{"compound": "initially clean asymmetric-dimer Si(100)-p(2×2) with Br added to a coverage of 3.4 × 10¹⁴ atoms/cm²", "system": "recoil ejection of SiBr from the surface, one run with SiBr recoiling as a unit at an initial 17.28 eV along the outward normal, bound to the surface by 3 Si–Si bonds, its Si starting 2.08 Å below the uppermost atom, 1.18 nm² supercell at 0 K", "method": "r2SCAN molecular dynamics", "magnetic moment within the SiBr's atomic spheres (at 9.41 fs) [μB]": 0.00, "magnetic moment within the SiBr's atomic spheres (at 19.28 fs) [μB]": 0.00, "magnetic moment within the SiBr's atomic spheres (at 29.45 fs) [μB]": 0.00, "magnetic moment within the SiBr's atomic spheres (at 40.01 fs) [μB]": 0.27, "magnetic moment within the SiBr's atomic spheres (at 52.92 fs) [μB]": 0.17, "magnetic moment within the SiBr's atomic spheres (at 64.63 fs) [μB]": 0.20}